Calculated properties

Compound	Case	Method	Remark	E_seg vs. substitutional solute in bulk Rh (E_seg < 0: segregation favored) [eV]
W at the Σ5 (210)[001] symmetric tilt grain boundary in fcc Rh	substituting for Rh 2.8 Å from the boundary plane, one solute atom per 0.81 nm²	r²SCAN	this method missed its lab check	-0.06